DFT results

[r2SCAN] amorphous GaZnO_x (Ga/Zn = 1/1), O atom (bonded to 1 Ga and 2 Zn; 3.40 Å from the defect) (the lower in coupling of 2 such) at an O vacancy holding one H (charge -1; as H on metal; the missing O was bonded to 1 Ga and 3 Zn; nearest metals Zn at 1.7 Å, Ga at 1.7 Å, Zn at 1.8 Å, Zn at 2.1 Å and Zn at 3.7 Å) (remark: such values missed their lab check; a learned potential made the glass; it may ionize in a larger cell; metals trap two of the electrons): quadrupole coupling C_Q of ¹⁷O = 4.86 MHz, field-gradient asymmetry η = 0.75
[HSE06] O-vacancy–H complex near the interface of SiO2 on the basal polar faces of 4H-SiC, 3.1 Å inside the amorphous SiO2 layer from interface 1, which it forms with the Si face ((0001)) of 4H-SiC (remark: one site in one model; the passivant doesn't stay bonded at the defect): net spin moment (charge state +2) = 1 μB, length of the H atom's shortest bond, to O (charge state +2) = 0.974 Å, intrinsic atomic orbital (IAO) charge of the H atom (charge state +2) = 0.41 e, largest Hirshfeld spin of one atom, on Si (charge state +2) = 0.65 μB